When TiNiRh2 in P4/mmm is calculated with DFT-r2SCAN, the magnetic moment is 0.00 μB/atom.
We ran r²SCAN+rVV10 on K2Mn3Se4 in Ibam and found that its magnetic moment is 0.00 μB/atom.
We ran DFT-r2SCAN on Ca2InRuO6 in P21/c and found that its magnetic moment is 0.00 μB/atom.
We ran DFT-r2SCAN on Ti2FeNi in P4/mmm and found that its magnetic moment is 0.09 μB/atom.
When ScV4Si3 in Amm2 is calculated with DFT-r2SCAN, the magnetic moment is 0.02 μB/atom.
When Cs2NpPuSe4 in P2/m is calculated with r²SCAN+rVV10, the magnetic moment is 1.12 μB/atom.
We ran r²SCAN+U on Ag4Cu3F10 in Immm and found that its magnetic moment is 0.00 μB/atom.
When ZnFe3(P2O7)2 in P2_1/c is calculated with r²SCAN+U, the magnetic moment is 0.18 μB/atom.
When Ba8Bi3Sb2 in Cmmm is calculated with r²SCAN+rVV10, the magnetic moment is 0.07 μB/atom.
We ran r²SCAN+rVV10 on CeGdO2Br2 in P4mm and found that its magnetic moment is 1.00 μB/atom.
When Sc9Zr4Al11 in Cmmm is calculated with DFT-r2SCAN, the magnetic moment is 0.03 μB/atom.
When GdAgS2 in P41212 is calculated with DFT-r2SCAN, the magnetic moment is 0.00 μB/atom.
When AgFeCl3 in C2/m is calculated with r²SCAN+U+rVV10, the magnetic moment is 0.00 μB/atom.
We ran r²SCAN+U on Ba2NiIrO6 in Fm-3m and found that its magnetic moment is 0.00 μB/atom.
We ran r²SCAN+rVV10 on Cs2Cu2US4 in C2/m and found that its magnetic moment is 0.00 μB/atom.
We ran r²SCAN+rVV10 on OsOF4 in P2_12_12_1 and found that its magnetic moment is 0.00 μB/atom.
When RbMnP2S7 in C2 is calculated with r²SCAN+rVV10, the magnetic moment is 0.36 μB/atom.
When SrPu3V4O16 in P-4m2 is calculated with r²SCAN+U, the magnetic moment is 0.58 μB/atom.
When NiPd6Cu in P4/mmm is calculated with DFT-r2SCAN, the magnetic moment is 0.32 μB/atom.
We ran DFT-r2SCAN on MnFe3 in Pm-3n and found that its magnetic moment is 1.19 μB/atom.
We ran r²SCAN+U on Ra2Cu2VF12 in P-1 and found that its magnetic moment is 0.06 μB/atom.
When Hf3CoAl3Si2 in P-62m is calculated with DFT-r2SCAN, the magnetic moment is 0.15 μB/atom.
When Nb6VPt in Pm-3 is calculated with DFT-r2SCAN, the magnetic moment is 0.21 μB/atom.
When Na2Cr2PaS6 in C2/m is calculated with DFT-r2SCAN, the magnetic moment is 0.64 μB/atom.